Relaxed structures from a DFT study of interstitial Al at the perfect screw dislocation in Si (Fd-3m)

They can include metastable forms and reference structures, such as a clean host or a free molecule. Learned potentials proposed many of the starting structures, and made any amorphous part.

The defect in the dipole's cell (AlSi576, net moment 1 μB), relaxed in r2SCAN:
577
Lattice="20.3435 -18.8596 1.9249 19.8426 18.8596 -1.9245 0 0 15.3992" pbc="T T T"
Si 28.893 9.826 -0.948
Si 13.295 8.946 -0.697
Si 26.658 9.083 -0.741
Si 13.286 6.595 -0.633
Si 24.412 13.018 -0.572
Si 17.766 5.874 -0.469
Si 24.442 5.928 -0.547
Si 19.983 6.684 -0.461
Si 19.977 9.04 -0.493
Si 15.509 9.766 -0.547
Si 22.197 9.847 -0.537
Si 15.507 12.125 -0.502
Si 22.191 12.205 -0.475
Si 17.723 12.932 -0.426
Si 17.791 3.52 -0.336
Si 17.692 15.288 -0.274
Si 19.902 16.105 -0.26
Si 32.431 0.307 0.019
Si 39.084 0.386 0.048
Si 19.819 18.454 0.019
Si 5.589 0.439 0.101
Si 28.715 0.57 0.182
Si 24.637 -3.512 0.37
Si 13.507 -2.811 0.356
Si 5.482 2.783 0.37
Si 34.527 3.473 0.421
Si 26.854 -2.71 0.498
Si 32.307 2.651 0.548
Si 11.322 -3.698 0.647
Si 7.716 3.503 0.613
Si 11.311 -6.016 0.724
Si 7.711 5.876 0.703
Si 29.154 -6.699 0.822
Si 30.019 6.678 0.852
Si 30.026 9.036 0.926
Si 9.928 6.64 1.046
Si 9.931 9 0.964
Si 9.058 -6.677 1.051
Si 27.763 6.015 1.146
Si 31.4 -6.018 1.151
Si 31.414 -3.686 1.206
Si 27.753 3.693 1.187
Si 12.174 9.723 1.19
Si 25.542 9.871 1.225
Si 12.206 2.676 1.345
Si 14.416 5.836 1.34
Si 25.545 12.229 1.3
Si 6.763 -2.663 1.389
Si 16.637 6.64 1.434
Si 23.322 6.712 1.387
Si 16.632 8.996 1.392
Si 23.321 9.069 1.368
Si 18.852 9.804 1.434
Si 14.381 12.902 1.416
Si 4.543 -3.481 1.512
Si 25.569 2.794 1.496
Si 14.429 3.48 1.484
Si 21.104 5.906 1.468
Si 18.843 12.159 1.488
Si 21.059 12.968 1.476
Si 33.593 -2.828 1.559
Si 10.286 -0.547 1.605
Si 18.913 2.735 1.621
Si 21.123 3.55 1.591
Si 21.027 15.322 1.628
Si 25.488 0.431 1.79
Si 33.546 -0.478 1.922
Si 16.775 -0.433 1.939
Si 23.324 -0.381 1.886
Si 2.174 0.413 1.946
Si 12.408 0.353 1.878
Si 18.976 0.385 1.88
Si 6.675 -0.339 2.042
Si 35.742 0.349 1.97
Si 19.164 -16.121 2.208
Si 21.372 -15.306 2.221
Si 21.284 -3.54 2.195
Si 16.836 -2.785 2.177
Si 23.495 -2.721 2.234
Si 21.351 -12.951 2.343
Si 19.095 -6.7 2.335
Si 21.314 -5.894 2.34
Si 14.624 -3.588 2.287
Si 35.659 2.698 2.294
Si 4.356 3.57 2.298
Si 16.887 -12.218 2.387
Si 23.569 -12.152 2.412
Si 16.882 -9.86 2.431
Si 23.568 -9.795 2.438
Si 19.104 -9.056 2.383
Si 14.638 -5.942 2.421
Si 14.664 -13.022 2.482
Si 25.789 -6.641 2.497
Si 28.03 -3.525 2.53
Si 10.157 -2.77 2.515
Si 12.419 -9.085 2.631
Si 25.787 -8.994 2.57
Si 12.422 -6.737 2.635
Si 28.736 0.598 2.611
Si 31.161 3.498 2.568
Si 28.025 -5.888 2.678
Si 8.813 2.865 2.659
Si 31.157 5.862 2.706
Si 8.711 0.56 2.939
Si 28.899 9.836 2.904
Si 7.938 -5.86 3.043
Si 28.913 2.882 3.022
Si 11.063 5.843 3.04
Si 32.527 -6.796 3.106
Si 30.281 -2.928 3.068
Si 26.646 6.763 3.109
Si 26.658 9.106 3.125
Si 7.949 -3.493 3.164
Si 11.063 3.478 3.18
Si 13.291 6.62 3.228
Si 13.288 8.978 3.167
Si 24.438 5.94 3.306
Si 15.511 9.772 3.303
Si 22.197 9.838 3.312
Si 15.505 12.129 3.346
Si 24.412 13.001 3.272
Si 24.448 3.583 3.416
Si 17.762 5.866 3.381
Si 19.982 6.675 3.389
Si 19.976 9.032 3.355
Si 22.191 12.195 3.372
Si 17.721 12.938 3.422
Si 34.689 -3.598 3.497
Si 3.393 -2.717 3.499
Si 30.417 -0.656 3.518
Si 15.569 2.694 3.465
Si 22.238 2.773 3.533
Si 17.785 3.51 3.514
Si 36.899 -2.787 3.595
Si 17.688 15.294 3.569
Si 19.9 16.108 3.587
Si 26.765 -0.325 3.664
Si 3.24 -0.378 3.846
Si 20.082 -0.404 3.831
Si 15.61 0.354 3.821
Si 22.26 0.421 3.786
Si 13.384 -0.459 3.927
Si 36.79 -0.441 3.905
Si 32.473 0.336 3.921
Si 5.405 0.436 3.914
Si 39.021 0.375 3.91
Si 19.827 18.457 3.869
Si 22.487 -16.097 4.124
Si 17.957 -3.571 4.117
Si 20.166 -2.754 4.089
Si 18.031 -15.345 4.164
Si 24.655 -3.477 4.22
Si 13.496 -2.802 4.206
Si 5.473 2.795 4.22
Si 18.011 -12.988 4.292
Si 24.686 -12.936 4.341
Si 20.231 -12.179 4.277
Si 20.227 -9.821 4.311
Si 22.45 -9.015 4.348
Si 15.762 -6.724 4.334
Si 22.448 -6.654 4.289
Si 17.98 -5.924 4.253
Si 26.885 -2.653 4.319
Si 34.514 3.479 4.276
Si 13.544 -12.235 4.449
Si 15.764 -9.081 4.371
Si 24.673 -5.844 4.378
Si 32.289 2.675 4.403
Si 26.91 -12.158 4.506
Si 13.545 -9.882 4.51
Si 26.911 -9.804 4.512
Si 11.263 -3.522 4.461
Si 7.659 3.684 4.498
Si 11.271 -5.895 4.559
Si 7.673 6.002 4.568
Si 29.148 -6.705 4.671
Si 30.027 6.664 4.695
Si 29.141 -9.059 4.755
Si 9.935 9.022 4.814
Si 30.028 9.025 4.771
Si 9.057 -6.662 4.908
Si 9.927 6.664 4.891
Si 31.4 -6.049 4.993
Si 27.77 3.617 4.999
Si 27.783 5.96 4.976
Si 31.375 -3.735 5.072
Si 12.165 9.772 5.06
Si 25.537 9.875 5.087
Si 6.773 -2.694 5.209
Si 12.216 2.645 5.223
Si 14.416 5.823 5.189
Si 23.321 6.711 5.243
Si 16.634 8.995 5.24
Si 23.319 9.068 5.221
Si 25.535 12.228 5.161
Si 25.574 2.799 5.335
Si 14.437 3.462 5.339
Si 21.104 5.906 5.322
Si 16.637 6.636 5.285
Si 18.855 9.803 5.282
Si 18.848 12.161 5.333
Si 14.386 12.91 5.265
Si 21.067 12.971 5.322
Si 4.552 -3.502 5.352
Si 33.537 -2.832 5.433
Si 21.123 3.552 5.444
Si 8.69 0.531 5.458
Si 18.913 2.735 5.471
Si 21.039 15.328 5.469
Si 25.621 0.446 5.589
Si 6.572 -0.371 5.745
Si 16.785 -0.436 5.749
Si 23.416 -0.365 5.709
Si 18.975 0.384 5.718
Al 29.723 -0.855 5.792
Si 2.191 0.416 5.829
Si 33.371 -0.492 5.912
Si 12.301 0.321 5.873
Si 35.622 0.33 5.893
Si 21.299 -3.529 6.046
Si 16.833 -2.785 6.018
Si 19.147 -16.13 6.059
Si 21.364 -15.32 6.069
Si 14.621 -3.592 6.132
Si 23.513 -2.705 6.088
Si 4.358 3.575 6.15
Si 21.351 -12.962 6.192
Si 16.883 -12.215 6.239
Si 19.104 -9.051 6.236
Si 19.101 -6.694 6.188
Si 21.321 -5.885 6.192
Si 35.631 2.689 6.154
Si 14.661 -13.018 6.338
Si 23.571 -12.158 6.263
Si 16.882 -9.856 6.283
Si 23.569 -9.801 6.287
Si 25.791 -6.656 6.342
Si 14.639 -5.945 6.262
Si 25.796 -9.019 6.414
Si 12.415 -6.724 6.436
Si 28.023 -3.511 6.379
Si 8.823 2.753 6.364
Si 31.157 3.492 6.448
Si 12.415 -9.08 6.451
Si 28.017 -5.878 6.521
Si 10.166 -2.882 6.508
Si 31.154 5.862 6.564
Si 28.896 9.82 6.75
Si 10.268 -0.577 6.784
Si 7.922 -5.86 6.901
Si 30.269 -2.889 6.941
Si 28.891 2.931 6.902
Si 11.047 5.842 6.88
Si 32.509 -6.732 6.991
Si 7.919 -3.495 7.041
Si 11.033 3.475 7.001
Si 26.662 6.725 6.951
Si 13.291 8.962 7.002
Si 26.663 9.075 6.967
Si 13.285 6.606 7.066
Si 15.51 9.768 7.149
Si 24.415 13.013 7.131
Si 28.639 0.663 7.208
Si 17.77 5.873 7.232
Si 24.446 5.929 7.156
Si 19.987 6.682 7.24
Si 19.98 9.038 7.206
Si 22.2 9.845 7.164
Si 15.509 12.127 7.191
Si 22.194 12.203 7.223
Si 34.702 -3.595 7.338
Si 3.413 -2.718 7.338
Si 15.586 2.698 7.322
Si 24.461 3.574 7.27
Si 17.726 12.932 7.268
Si 36.912 -2.784 7.442
Si 22.248 2.768 7.383
Si 17.795 3.519 7.367
Si 17.701 15.288 7.412
Si 19.911 16.106 7.428
Si 26.616 -0.356 7.62
Si 22.3 0.417 7.62
Si 13.571 -0.454 7.743
Si 3.369 -0.375 7.698
Si 20.092 -0.4 7.675
Si 36.838 -0.434 7.728
Si 15.736 0.359 7.66
Si 39.036 0.387 7.733
Si 19.836 18.457 7.68
Si 5.594 0.442 7.792
Si 20.167 -2.75 7.936
Si 22.487 -16.09 7.978
Si 18.013 -15.356 8.013
Si 17.954 -3.562 7.964
Si 32.262 0.351 8.024
Si 18.004 -12.995 8.14
Si 20.226 -12.185 8.123
Si 22.45 -6.658 8.139
Si 17.975 -5.917 8.102
Si 24.665 -3.488 8.072
Si 13.508 -2.812 8.057
Si 5.487 2.786 8.066
Si 34.514 3.491 8.132
Si 24.694 -12.928 8.198
Si 20.227 -9.826 8.158
Si 15.761 -9.075 8.221
Si 22.45 -9.018 8.196
Si 15.755 -6.719 8.184
Si 24.674 -5.852 8.225
Si 26.891 -2.669 8.201
Si 13.537 -12.217 8.301
Si 11.322 -3.7 8.347
Si 32.283 2.708 8.307
Si 7.719 3.508 8.31
Si 26.91 -12.126 8.403
Si 13.533 -9.854 8.356
Si 26.918 -9.774 8.389
Si 11.311 -6.018 8.423
Si 7.715 5.883 8.4
Si 29.163 -6.658 8.522
Si 29.155 -9.026 8.606
Si 30.026 6.671 8.556
Si 30.027 9.032 8.626
Si 9.93 6.651 8.742
Si 9.934 9.016 8.658
Si 9.059 -6.681 8.75
Si 30.043 -0.278 8.764
Si 31.383 -5.89 8.872
Si 27.779 3.645 8.895
Si 27.78 5.979 8.859
Si 12.17 9.758 8.883
Si 25.549 9.858 8.935
Si 31.377 -3.504 9
Si 12.206 2.675 9.043
Si 14.417 5.833 9.033
Si 25.547 12.221 9.005
Si 6.764 -2.663 9.087
Si 16.638 6.641 9.132
Si 23.328 6.71 9.092
Si 16.634 8.997 9.088
Si 23.323 9.067 9.071
Si 18.853 9.804 9.131
Si 14.391 12.909 9.108
Si 4.545 -3.484 9.211
Si 25.582 2.798 9.2
Si 14.43 3.478 9.18
Si 21.108 5.905 9.171
Si 18.845 12.159 9.183
Si 21.061 12.969 9.173
Si 33.609 -2.78 9.278
Si 10.285 -0.549 9.305
Si 18.919 2.735 9.323
Si 21.131 3.549 9.294
Si 21.031 15.322 9.322
Si 25.561 0.446 9.521
Si 16.781 -0.434 9.643
Si 23.382 -0.373 9.597
Si 2.187 0.417 9.622
Si 12.406 0.352 9.578
Si 18.985 0.385 9.586
Si 33.603 -0.445 9.72
Si 6.675 -0.34 9.737
Si 35.784 0.376 9.712
Si 19.152 -16.12 9.903
Si 21.365 -15.304 9.916
Si 21.294 -3.534 9.893
Si 16.838 -2.785 9.876
Si 23.507 -2.718 9.935
Si 21.351 -12.948 10.04
Si 19.1 -6.696 10.033
Si 21.319 -5.889 10.039
Si 14.625 -3.588 9.986
Si 35.666 2.723 10.002
Si 4.361 3.575 9.992
Si 16.887 -12.212 10.089
Si 23.571 -12.144 10.11
Si 16.883 -9.854 10.13
Si 23.576 -9.785 10.136
Si 19.106 -9.052 10.083
Si 14.638 -5.942 10.12
Si 14.662 -13.008 10.187
Si 25.81 -6.614 10.198
Si 10.156 -2.772 10.215
Si 12.42 -9.087 10.331
Si 25.797 -8.974 10.268
Si 12.422 -6.738 10.334
Si 28.073 -3.465 10.255
Si 31.164 3.525 10.315
Si 28.051 -5.842 10.384
Si 8.813 2.865 10.356
Si 31.156 5.88 10.427
Si 8.709 0.56 10.637
Si 28.899 9.832 10.605
Si 7.938 -5.862 10.742
Si 28.933 2.829 10.745
Si 11.063 5.844 10.734
Si 32.521 -6.749 10.798
Si 28.957 0.498 10.801
Si 26.665 6.723 10.83
Si 13.292 8.973 10.847
Si 26.667 9.08 10.833
Si 7.947 -3.494 10.863
Si 30.268 -2.696 10.927
Si 11.062 3.479 10.876
Si 13.292 6.617 10.916
Si 24.444 5.934 11.012
Si 15.513 9.772 10.998
Si 22.195 9.84 11.011
Si 15.511 12.128 11.04
Si 24.409 13.004 10.97
Si 24.461 3.579 11.124
Si 17.761 5.867 11.08
Si 19.98 6.677 11.087
Si 19.975 9.034 11.055
Si 22.189 12.198 11.072
Si 17.727 12.935 11.119
Si 34.726 -3.595 11.188
Si 3.396 -2.716 11.195
Si 15.568 2.694 11.162
Si 22.25 2.77 11.237
Si 17.784 3.511 11.211
Si 36.937 -2.784 11.285
Si 17.707 15.29 11.267
Si 19.914 16.108 11.285
Si 26.809 -0.363 11.405
Si 3.238 -0.376 11.535
Si 20.104 -0.402 11.533
Si 15.607 0.353 11.518
Si 22.292 0.418 11.492
Si 13.382 -0.46 11.625
Si 36.923 -0.433 11.572
Si 5.404 0.436 11.607
Si 39.113 0.388 11.587
Si 19.859 18.456 11.572
Si 32.545 0.361 11.712
Si 22.492 -16.092 11.814
Si 17.958 -3.569 11.815
Si 20.169 -2.753 11.786
Si 18.039 -15.333 11.865
Si 24.647 -3.491 11.923
Si 13.495 -2.803 11.905
Si 5.472 2.794 11.916
Si 18.017 -12.978 11.992
Si 24.691 -12.93 12.037
Si 20.236 -12.174 11.976
Si 20.23 -9.818 12.01
Si 22.452 -9.015 12.046
Si 15.763 -6.722 12.033
Si 22.449 -6.657 11.989
Si 17.982 -5.922 11.952
Si 26.872 -2.684 12.043
Si 34.535 3.5 11.989
Si 15.766 -9.077 12.071
Si 24.673 -5.852 12.08
Si 30.464 -0.573 12.14
Si 32.316 2.695 12.136
Si 13.547 -12.227 12.158
Si 26.915 -12.15 12.203
Si 13.547 -9.877 12.212
Si 26.919 -9.794 12.21
Si 11.262 -3.524 12.161
Si 7.658 3.682 12.195
Si 11.271 -5.898 12.259
Si 7.672 6 12.265
Si 29.164 -6.685 12.373
Si 30.021 6.669 12.408
Si 29.15 -9.045 12.453
Si 9.937 9.015 12.509
Si 30.023 9.029 12.476
Si 9.055 -6.664 12.607
Si 9.926 6.659 12.587
Si 31.416 -6.024 12.708
Si 27.8 5.902 12.707
Si 12.178 9.736 12.746
Si 31.428 -3.7 12.778
Si 27.801 3.53 12.762
Si 25.535 9.877 12.78
Si 6.77 -2.693 12.909
Si 12.213 2.645 12.92
Si 14.414 5.823 12.883
Si 23.319 6.712 12.942
Si 16.631 8.996 12.939
Si 23.317 9.069 12.92
Si 25.533 12.23 12.857
Si 25.581 2.781 13.046
Si 14.435 3.462 13.034
Si 21.101 5.908 13.019
Si 16.635 6.637 12.983
Si 18.852 9.805 12.982
Si 18.846 12.162 13.036
Si 14.396 12.9 12.963
Si 21.064 12.973 13.024
Si 4.548 -3.499 13.052
Si 33.609 -2.811 13.121
Si 21.122 3.553 13.14
Si 8.683 0.53 13.159
Si 18.911 2.736 13.168
Si 21.036 15.329 13.176
Si 25.666 0.429 13.312
Si 6.562 -0.371 13.445
Si 16.782 -0.436 13.443
Si 23.445 -0.375 13.423
Si 18.972 0.384 13.408
Si 33.693 -0.458 13.532
Si 2.212 0.417 13.53
Si 35.853 0.363 13.545
Si 12.297 0.321 13.57
Si 21.292 -3.531 13.745
Si 16.831 -2.785 13.717
Si 19.171 -16.12 13.752
Si 21.381 -15.311 13.764
Si 14.62 -3.592 13.831
Si 23.505 -2.717 13.788
Si 35.685 2.706 13.845
Si 4.36 3.572 13.849
Si 21.36 -12.955 13.889
Si 16.894 -12.205 13.941
Si 19.108 -9.048 13.935
Si 19.1 -6.692 13.887
Si 21.32 -5.887 13.89
Si 14.673 -13.004 14.046
Si 23.578 -12.155 13.961
Si 16.886 -9.849 13.983
Si 23.572 -9.8 13.986
Si 25.794 -6.66 14.044
Si 14.638 -5.946 13.962
Si 25.799 -9.021 14.113
Si 12.414 -6.725 14.137
Si 28.022 -3.524 14.088
Si 8.819 2.752 14.064
Si 12.413 -9.081 14.155
Si 28.023 -5.887 14.229
Si 10.165 -2.882 14.208
Si 31.132 3.481 14.156
Si 31.143 5.853 14.268
Si 10.265 -0.576 14.482
Si 30.421 -0.628 14.55
Si 7.92 -5.859 14.599
Si 30.273 -2.948 14.649
Si 11.046 5.839 14.579
Si 26.653 6.734 14.637
Si 32.534 -6.782 14.668
Si 7.917 -3.494 14.741
Si 28.898 2.779 14.697
Si 11.03 3.472 14.7
Si 34.729 -3.604 15.033
Si 3.409 -2.715 15.042
Si 15.582 2.702 15.02
Si 24.453 3.571 14.967
Si 36.934 -2.789 15.139
Si 22.239 2.768 15.079
Si 26.627 -0.394 15.34
Si 22.282 0.414 15.304
Si 13.568 -0.453 15.439
Si 3.362 -0.375 15.412
Si 20.078 -0.403 15.364
Si 36.908 -0.441 15.44
Si 15.733 0.361 15.355
Si 20.16 -2.753 15.635
Si 22.491 -16.09 15.678
Si 18.05 -15.335 15.712
Si 17.949 -3.564 15.664
Si 18.021 -12.982 15.84
Si 20.238 -12.178 15.822
Si 22.441 -6.666 15.838
Si 17.973 -5.92 15.802
Si 24.692 -12.933 15.898
Si 20.229 -9.823 15.858
Si 15.759 -9.078 15.922
Si 22.45 -9.022 15.895
Si 15.753 -6.722 15.884
Si 24.663 -5.87 15.925
Si 13.531 -12.224 16.005
Si 26.907 -12.138 16.102
Si 13.53 -9.86 16.059
Si 26.911 -9.79 16.089
Si 29.148 -9.057 16.307
